Calculated properties

crystal; case; functional; remark; co-adsorption energy of both molecules before reaction (negative if bound) [eV]; reaction energy (from the separated reactants to the adsorbed products, before desorption) [eV]
amorphous SiO2 surface with 1.4 free OH/nm²; etch step (*O)3SiF + HF(g) + NH3(g) → (*O)2SiF2 + *OH + NH3(g) (HF breaking the Si-O back bond, with NH3 as the proton's relay), at the Si that starts bonded to F at 1.58, O at 1.62, O at 1.64 and O at 1.66 Å, whose 1.66 Å bond breaks, 1.45 nm² cell; HSE06-D3(BJ)//r2SCAN+rVV10 with a ωB97M-V cluster correction; "not checked against measurements; one patch of a glass that a learned potential made; one site of one small amorphous model; the surface is metastable, as it has a lower form"; -1.18; -2.43